Formula & Space group & System & Method & Remark & Result \\
\hline
one oxygen atom introduced into the amorphous Ta$_{39}$Al$_{14}$N$_{47}$ structure & - & in one cell, at the most stable site, with nearby atoms Al 1.78, Al 1.81, Ta 2.18, Ta 2.29 Å away & r2SCAN meta-GGA & a most stable site has a host atom moved to another place, and a lower one may have been missed; a learned potential made the glass & Bader charge Q$_{B}$ of oxygen -1.60 e; estimated partial volume per O atom 5.0 Å³; greatest distance moved by a host atom (one of the nitrogen atoms) 2.48 Å \\
monoclinic hafnia & - & S substituting for O neighboring Ca substituting for Hf (S$_\text{O}$–Ca$_\text{Hf}$), charge +2, on the O site with 3 Hf at 2.04 to 2.14 Å, atom: O with 1 S at 1.65 Å, 2 Hf at 2.09 to 2.48 Å and 1 Ca at 2.32 Å, 1.6 Å from the defect & r2SCAN meta-GGA & - & QTAIM atomic charge of O in the ground state -1.28 e; shift in the QTAIM atomic charge of O from its value in the defect-free crystal 0.01 e \\
α-cristobalite SiO2(101) with 4.9 single silanols per nm² & - & surface O atom (bonded to Si, and to Mo of the adsorbate; 0.4 Å below the adsorbate-free surface's top heavy atom) beside the adsorbed product of the step O-Mo(NMe2)3* + H2O → O-Mo(NMe2)2(OH)* + HNMe2 (earlier: Mo(NMe2)4 binds at O-H and loses NMe2 as HNMe2), coverage 0.61 per nm² & r2SCAN on r2SCAN+rVV10 geometries & not fully relaxed in its magnetic state; the product may have lower forms & atoms-in-molecules (AIM) charge on O in the ground state -1.43 e; Bader charge on core-ionised O, counting the hole's positive charge -0.84 e \\
ordered Hf$_{0.5}$Zr$_{0.5}$O$_{2}$ & Pc & O self-interstitial neighboring Ta substituting for Hf (O$_\text{i}$–Ta$_\text{Hf}$), polar orthorhombic phase, Hf and Zr in alternate (001) planes, charge -1, atom: O with 1 Ta at 2.04 Å, 2 Zr at 2.10 to 2.12 Å and 5 O at 2.29 to 2.52 Å, part of the defect & r2SCAN meta-GGA & - & QTAIM atomic charge of O in the ground state -1.22 e \\
dimerized (100) face of Si$_{0.5}$Ge$_{0.5}$, each dimer carrying OH on its silicon atom and H on its germanium atom, with the OH groups zigzagging from side to side along the row & - & surface O atom (bonded to H and Si, and to Al of the adsorbate; level with the adsorbate-free surface's top heavy atom) beside intact adsorbed AlCl3, coverage 0.82 per nm² & r2SCAN on r2SCAN+rVV10 geometries & one random arrangement of the alloy & atoms-in-molecules (AIM) charge on O in the ground state -1.55 e; Bader charge on core-ionised O, counting the hole's positive charge -1.02 e \\
rutile germania & P4$_{2}$/mnm & Si substituting for Ge neighboring F substituting for O (Si$_\text{Ge}$–F$_\text{O}$), charge +1 & r2SCAN meta-GGA & - & mean Bader charge per atom for 4 O atoms lying 1.9 Å from the defect center -1.41 e; Q_O (Bader, single atom at r = 2.7 Å from the defect centre) -1.43 e; mean Bader charge per atom for 2 Ge atoms lying 2.8 Å from the defect center 2.59 e; mean Bader charge per atom for 2 Ge atoms lying 2.9 Å from the defect center 2.57 e; mean Bader charge per atom for 2 O atoms lying 3.1 Å from the defect center -1.28 e; mean Bader charge per atom for 4 O atoms lying 3.3 Å from the defect center -1.29 e \\
rutile (titanium dioxide) & - & Mg substituting for Ti neighboring Ga substituting for Ti (Mg$_\text{Ti}$–Ga$_\text{Ti}$), charge -3 & r2SCAN meta-GGA & - & mean Bader charge per atom for 2 O atoms lying 1.3 Å from the defect center -1.21 e; mean Bader charge per atom for 4 O atoms lying 2.5 Å from the defect center -1.18 e; mean Bader charge per atom for 2 Ti atoms lying 3.1 Å from the defect center 2.31 e; mean Bader charge per atom for 2 O atoms lying 3.2 Å from the defect center -1.20 e; mean Bader charge per atom for 2 O atoms lying 3.3 Å from the defect center -1.19 e; mean Bader charge per atom for 2 Ti atoms lying 4.4 Å from the defect center 2.33 e \\
wurtzite beryllium oxide & - & B substituting for Be neighboring B substituting for Be (B$_\text{Be}$–B$_\text{Be}$), charge -2 & r2SCAN meta-GGA & leaves out electrons in basins with no nucleus & mean Bader charge per atom for 2 O atoms lying 2.7 Å from the defect center -1.69 e; Q_O (Bader, single atom at r = 3.1 Å from the defect centre) -1.68 e; Q_Be (Bader, single atom at r = 3.1 Å from the defect centre) 1.72 e; Q_Be (Bader, single atom at r = 3.2 Å from the defect centre) 1.73 e; Q_Be (Bader, single atom at r = 3.3 Å from the defect centre) 1.72 e; Q_Be (Bader, single atom at r = 3.4 Å from the defect centre) 1.72 e \\
H/Si(100)-(2×1) (1 ML, one H per dimer atom) & - & O atom (bonded to H, and to Si of the surface) of intact adsorbed OH, coverage 0.85 per nm² & r2SCAN on r2SCAN+rVV10 geometries & a bond of the surface opens & atoms-in-molecules (AIM) charge on O in the ground state -1.46 e; Bader charge on core-ionised O, counting the hole's positive charge -0.88 e; extra electrons in the adsorbate's Bader volumes with the core hole relative to the ground state (overestimate of charge transfer) 0.23 \\
hydroxylated α-Al$_{2}$O$_{3}$(0001) (15.3 bridging OH/nm²) & - & O atom (bonded to C and Ta; accepting 2 H bonds from O; one of 5 alike) of intact adsorbed Ta(OEt)5, coverage 0.73 per nm² & r2SCAN on r2SCAN+rVV10 geometries & - & atoms-in-molecules (AIM) charge on O in the ground state -1.20 e; Bader charge on core-ionised O, counting the hole's positive charge -0.72 e; extra electrons in the adsorbate's Bader volumes with the core hole relative to the ground state (overestimate of charge transfer) 0.12; spread of the O 1s initial-state shifts across like atoms (highest minus lowest) 0.49 eV \\
clean (10-10)-oriented AlN surface & - & O atom (bonded to H and C; donating an H bond to N) of intact adsorbed hexafluoroacetylacetone (enol), coverage 1.08 per nm² & r2SCAN on r2SCAN+rVV10 geometries & at best metastable, as a reacted form is lower & atoms-in-molecules (AIM) charge on O in the ground state -1.21 e; Bader charge on core-ionised O, counting the hole's positive charge -0.73 e; extra electrons in the adsorbate's Bader volumes with the core hole relative to the ground state (overestimate of charge transfer) 0.31 \\
hydroxyl-covered hexagonal La$_{2}$O$_{3}$(0001) bearing 10.0 OH groups per square nanometer & - & surface O atom (bonded to 5 La; 3.3 Å below the adsorbate-free surface's top heavy atom; one of 2 alike) beside reacted H2S (split into SH (on La) and H (on O)), coverage 0.83 per nm² & r2SCAN on r2SCAN+rVV10 geometries & one of several forms of this termination; the surface is metastable, as it has a lower form; other products may be lower; a little less sure, as it converged slowly & Bader charge on core-ionised O, counting the hole's positive charge -0.86 e \\
hexagonal gallium nitride & - & Sc substituting for Ga neighboring O substituting for N (Sc$_\text{Ga}$–O$_\text{N}$), charge +1, atom: O with 3 Ga at 2.01 to 2.03 Å and 1 Sc at 2.08 Å, part of the defect & r2SCAN meta-GGA & - & QTAIM atomic charge of O in the ground state -1.35 e \\
monoclinic ZrO2 & P21/c & Au on Zr's site, charge +1 & r2SCAN meta-GGA & - & partial charge q from Bader analysis of one O atom 2.0 Å away from the defect center, the lower in signed value of 2 types there -1.14 e; mean Bader charge on the 3 O atoms in the higher-valued of 2 groups at 2.0 Å from the defect centre -1.05 e; mean Bader charge per atom for 2 O atoms lying 2.1 Å from the defect center -1.15 e; Q_O (Bader, single atom at r = 2.9 Å from the defect centre) -1.29 e; Q_Zr (Bader, single atom at r = 3.2 Å from the defect centre) 2.66 e; mean Bader charge per atom for 2 Zr atoms lying 3.4 Å from the defect center 2.67 e \\
monoclinic gallium(III) oxide & - & Zn substituting for Ga neighboring C substituting for O (Zn$_\text{Ga}$–C$_\text{O}$), charge +3, on the O site with 3 Ga at 1.84 to 1.94 Å and the Ga site with 4 O at 1.84 to 1.87 Å & r2SCAN meta-GGA & - & Q_O (Bader, single atom at r = 1.7 Å from the defect centre) -1.28 e; Q_O (Bader, single atom at r = 1.8 Å from the defect centre) -1.29 e; Q_Ga (Bader, single atom at r = 2.0 Å from the defect centre) 1.35 e; Q_O (Bader, single atom at r = 2.5 Å from the defect centre) -1.27 e; Q_O (Bader, single atom at r = 2.9 Å from the defect centre) -1.28 e; Q_O (Bader, single atom at r = 3.0 Å from the defect centre) -1.30 e \\
one oxygen atom introduced into the amorphous Ru$_{50}$Zr$_{50}$ structure & - & in one cell, at the highest saddle of the easiest endless path, with nearby atoms Zr 2.07, Ru 2.11, Zr 2.19, Ru 2.34 Å away & r2SCAN meta-GGA & a learned potential made the glass & Bader charge Q$_{B}$ of oxygen -1.28 e; estimated partial volume per O atom 7.6 Å³; greatest distance moved by a host atom (one of the ruthenium atoms) 0.81 Å \\
cubic Y2O3 & Ia-3 & Al on Y's site next to interstitial O, charge -2, on the Y site with 6 O at 2.25 to 2.33 Å & r2SCAN meta-GGA & - & Q_O (Bader, single atom at r = 0.9 Å from the defect centre) -1.50 e; Q_O (Bader, single atom at r = 2.0 Å from the defect centre) -1.56 e; mean Bader charge per atom for 2 O atoms lying 2.1 Å from the defect center -1.56 e; mean Bader charge per atom for 3 Y atoms lying 2.6 Å from the defect center 2.21 e; Q_O (Bader, single atom at r = 3.1 Å from the defect centre) -1.45 e; mean Bader charge per atom for 2 O atoms lying 3.2 Å from the defect center -1.44 e \\
rhombohedral LaAlO3 & R-3c & Hf on Al's site next to Mg on Al's site, charge 0 & r2SCAN meta-GGA & - & Q_O (Bader, single atom at r = 0.4 Å from the defect centre) -1.39 e; mean Bader charge per atom for 4 O atoms lying 2.6 Å from the defect center -1.48 e; mean Bader charge per atom for 2 O atoms lying 2.9 Å from the defect center -1.51 e; mean Bader charge per atom for 2 O atoms lying 3.0 Å from the defect center -1.46 e; partial charge q from Bader analysis of one O atom 3.9 Å away from the defect center, the lower in signed value of 2 types there -1.51 e; Bader charge of one O atom 3.9 Å from the defect center (higher value of the 2 types at that distance) -1.45 e \\
H/Ge(100)-(2×1) (1 ML, one H per dimer atom) & - & O atom (bonded to 2 Ge of the surface) of reacted RuO4 (split into GeHO3Ru (with GeH from the slab, on Ge) and O (on Ge)), coverage 0.78 per nm² & r2SCAN on r2SCAN+rVV10 geometries & other products may be lower & atoms-in-molecules (AIM) charge on O in the ground state -1.27 e; Bader charge on core-ionised O, counting the hole's positive charge -0.80 e; extra electrons in the adsorbate's Bader volumes with the core hole relative to the ground state (overestimate of charge transfer) 0.56 \\
TiN(001)/m-HfO$_{2}$(010)/TiN(001) (+7.5 O/nm²) & - & O atom (bonded to 1 Al at 1.83 Å and 2 Hf at 2.02 to 2.19 Å; bonded to the added Al; 1.9 Å into the monoclinic HfO2(010) from the electrode's outer plane) at Al on Ti's site (in the electrode's outer plane) in a stack & r2SCAN meta-GGA & one small model of the interface & oxygen net charge from Bader partitioning of the ground-state density -1.46 e; electron gain on the core-hole atom in bands within about 1 eV of the Fermi level 0.00 \\
zircon-type ZrSiO$_{4}$ & - & interstitial H atom neighboring P substituting for Si (H$_\text{i}$–P$_\text{Si}$), charge 0 & r2SCAN meta-GGA & - & mean Bader charge per atom for 3 O atoms lying 1.7 Å from the defect center -1.43 e; Q_O (Bader, single atom at r = 2.4 Å from the defect centre) -1.43 e; Q_O (Bader, single atom at r = 2.6 Å from the defect centre) -1.47 e; Q_Si (Bader, single atom at r = 2.7 Å from the defect centre) 3.18 e; Q_Zr (Bader, single atom at r = 2.8 Å from the defect centre) 2.74 e; mean Bader charge per atom for 2 O atoms lying 2.8 Å from the defect center -1.48 e \\
one oxygen atom introduced into the amorphous Ni$_{50}$Zr$_{50}$ structure & - & in one cell, at the most stable site, with nearby atoms Zr 2.25, Zr 2.32, Zr 2.33, Zr 2.33, Zr 2.33, Zr 2.35 Å away & r2SCAN meta-GGA & a most stable site has a host atom moved to another place, and a lower one may have been missed; a learned potential made the glass & Bader charge Q$_{B}$ of oxygen -1.46 e; estimated partial volume per O atom 2.1 Å³; greatest distance moved by a host atom (one of the nickel atoms) 4.05 Å \\
bare bixbyite In2O3(111) & - & surface O atom (bonded to 3 In, and to Mo of the adsorbate; 0.3 Å below the adsorbate-free surface's top heavy atom) beside intact adsorbed MoO2Cl2, coverage 0.56 per nm² & r2SCAN on r2SCAN+rVV10 geometries & at best metastable, as a reacted form is lower & atoms-in-molecules (AIM) charge on O in the ground state -1.22 e; Bader charge on core-ionised O, counting the hole's positive charge -0.80 e \\
hydroxylated (0001) surface of wurtzite ZnO with 5.6 bridging OH groups per nm² & - & O atom (bonded to H and C, and to Zn of the surface; donating an H bond to O) of intact adsorbed hexafluoroacetylacetone (enol), coverage 0.92 per nm² & r2SCAN on r2SCAN+rVV10 geometries & the slab has an unscreened polarization field; a bond of the surface opens & atoms-in-molecules (AIM) charge on O in the ground state -1.20 e; Bader charge on core-ionised O, counting the hole's positive charge -0.78 e; extra electrons in the adsorbate's Bader volumes with the core hole relative to the ground state (overestimate of charge transfer) 0.27 \\